| compound | symmetry | system | functional | remark | result |
|---|---|---|---|---|---|
| clean Mo(110) | - | ordered monolayer of the alkyne C6H10 (R-C≡CH → RCC* + ½ H2, R = butyl), areal density 4.77 nm⁻², 1-molecule supercell | rev-vdW-DF2 | this kind of calculation missed its lab check | adlayer thickness from the outermost atom of the uncoated surface to that of the adsorbates, disregarding hydrogen 5.9 angstrom |
| ferroelectric orthorhombic HfO2 | - | Mg_Hf-Si_Hf, lowest-energy structure taken separately for each charge | DD-r2SCAN | the supercell may bias an open shell's anisotropy; not checked against measurements | dΔE_f/dε for (001) in-plane biaxial strain (positive in tension), q = -3, ε_F = 0 at the VBM -136 meV/%; dE^f/dε under [100] uniaxial tension, charge state -3, E_F = E_V 16 meV/% |
| bixbyite In2O3 | Ia-3 | Ni on In's site, charge -1, spin 1, on the In site with 6 O at a mean 2.18 Å, about S6 symmetry, nucleus: Ni with 6 O at 2.15 Å, part of the defect and with the most spin | PBEsol on HSE06 geometries | transition-metal guests' couplings missed their lab check; the orbital term is left out, and may be large | ⁶¹Ni anisotropic hyperfine interaction constant b (A_∥ = a + 2b) 3.12 MHz |
| aqueous-phase oxidation of SiH2F-SiH3 (a model cluster for silicon) by HO2⁻ at the Si-Si bond | - | 3 additional explicit water molecules, 1 M etchant, stepwise oxidation, alternative to the lowest pathway found | r2SCAN-D4/SMD//B3LYP-D4 | this method missed its lab check; rough, as a constrained structure stands in for a saddle | activation free energy at 25 °C (largest rise from the reactants or any earlier minimum) 17.6 kJ/mol |
| Si | - | Bi_Si-Zn_Si, charge -1, atom: Bi with 3 Si at 2.62 Å and 1 Zn at 2.65 Å, part of the defect | HSE06 ΔSCF on r2SCAN geometries | such values missed their lab check, which had only other elements; one k-point can split like atoms by about 0.3 eV; the frozen core may make Bi's shifts too large | Bi 4f core-level binding energy shift relative to substitutional Bi on the Si site in charge state +1 -1.09 eV |
| amorphous mixed oxide of indium, gallium and zinc in the atomic proportions 1:1:4 | - | Zn atom (bonded to 5 O; 2.67 Å from the defect) at an O vacancy holding two H (charge +2; as one H on metal and a hydroxyl; the missing O was bonded to 2 Ga and 1 Zn; nearest metals Ga at 1.8 Å, Zn at 1.9 Å, Ga at 2.0 Å, Ga at 3.2 Å and Ga at 3.4 Å) | LAK on r2SCAN geometries | such values missed their lab check; a learned potential made the glass | C_Q (e²qQ/h) of ⁶⁷Zn 9.0 MHz |
| amorphous In-Zn oxide (In:Zn = 1:5) | - | Zn atom (bonded to 4 O; 3.57 Å from the defect) at interstitial H (charge +1; as a hydroxyl; nearest metals Zn at 2.4 Å, Zn at 2.5 Å, Zn at 2.6 Å, Zn at 2.6 Å and Zn at 2.7 Å) | HSE06 on r2SCAN geometries | such values missed their lab check; a learned potential made the glass; includes a lasting rearrangement of the glass | C_Q (e²qQ/h) of ⁶⁷Zn 9.4 MHz |
| H interstitial near the amorphous Al2O3/amorphous SiO2 interface | - | d = 0.3 Å from interface 2 into a-SiO2, bonding: 1 O (q = +1), 1 Al (q = -1), E_F = VBM of a-Al2O3, reference: molecular H2 | HSE06 hybrid DFT | one site in one model; not checked against measurements | formation energy (q = +1) -3.30 eV; formation energy (q = -1) 4.54 eV |
| bare RuAl (110) substrate | - | C atom (bonded to H and 2 C, and to Ru of the surface; one of 4 alike) of intact adsorbed aniline, at a coverage of 1.00/nm² | r2SCAN+rVV10 | - | length of the C–H bond 1.08 angstrom; minimum C–C bond length 1.44 angstrom; longest C–C bond length 1.46 angstrom; r(C_ads–Ru_surf) 2.19 angstrom; height z (z = 0 at the top heavy atom of the adsorbate-free surface) 2.2 angstrom |
| α-cristobalite SiO2(101) with 4.9 single silanols per nm² | - | Ga atom (bonded to 3 Cl, and to O of the surface) of intact adsorbed GaCl3, coverage 0.61 per nm² | PBEsol ΔSCF on r2SCAN+rVV10 geometries | its lab check passed, but had no case like this; its calibration, in a metal, may not carry over | Ga 2p3/2 core ionization energy (relative to the vacuum level of the surface with no adsorbate, calibrated using one experimental peak) 1124.34 eV |
| elementary step cyclo[CCCH2CHCCCHCH]* → cyclo[CCCHCHCCCHCH]* + H* on the Al/Ir-terminated IrAl(110) surface | - | - | harmonic transition-state theory on optB88-vdW//rev-vdW-DF2 | the same calculation in rev-vdW-DF2 missed its lab check on barriers | log10(k_f/s⁻¹) at 200 °C 1.3; log10(k_f/s⁻¹) at 300 °C 3.4; log10(k_f/s⁻¹) at 400 °C 4.9; log10 of the site-normalized backward rate constant in s⁻¹ at unit coverages, 300 °C 1.6 |
| TaN | P-6m2 | B trapped at a vacancy of Ta, B next to 2 N | r2SCAN+rVV10 on rescaled r2SCAN geometries | not checked against measurements | binding energy E_b between the vacancy and the B interstitial (zero-point vibrations omitted, positive if binding is favourable) 4.19 eV; B–vacancy binding energy (relative to interstitial B, positive for attraction, with r2SCAN ZPE correction) 4.19 eV |